NaFeCrF6 (P321) / r2SCAN+U / number of electrons in occupied 3d states per Fe atom 6.1 / barycentre of the filled part of the Fe 3d band referenced to the valence band edge E$_v$ -3.35 eV / number of electrons in occupied 3d states per Cr atom 3.9 / barycentre of the filled part of the Cr 3d band referenced to the valence band edge E$_v$ -3.51 eV / number of electrons in occupied 2p states per F atom 5.7 / barycentre of the filled part of the F 2p band referenced to the valence band edge E$_v$ -5.22 eV